[r²SCAN+U] Sm2Mo2O7 [I41/a]: Curie temperature excluding 4f moments = 154 K, molecular-field ordering temperature without the contribution of the 4f moments = 234 K, θCW without 4f moments = 234 K, energy width of the spin-wave spectrum = 87 meV, spin wave stiffness parameter Dsw = 137 meV Å², exchange stiffness constant = 1.6 pJ/m
[r²SCAN] Dy1 F7 Ir1 [P21]: Curie temperature excluding 4f moments = 4.7 K, molecular-field ordering temperature without the contribution of the 4f moments = 8.1 K, θCW without 4f moments = 8.1 K, energy width of the spin-wave spectrum = 9.4 meV, spin wave stiffness parameter Dsw = 11 meV Å², exchange stiffness constant = 0.03 pJ/m
[r²SCAN+U] O3 Sm1 Ti1 [Pnma]: Curie temperature excluding 4f moments = 45 K, molecular-field ordering temperature without the contribution of the 4f moments = 63 K, θCW without 4f moments = 63 K, energy width of the spin-wave spectrum = 62 meV, spin wave stiffness parameter Dsw = 86 meV Å², exchange stiffness constant = 0.57 pJ/m
[r²SCAN] Si4 Tb2 Ti3 [P41212]: Curie temperature excluding 4f moments = 108 K, molecular-field ordering temperature without the contribution of the 4f moments = 134 K, θCW without 4f moments = 134 K, energy width of the spin-wave spectrum = 64 meV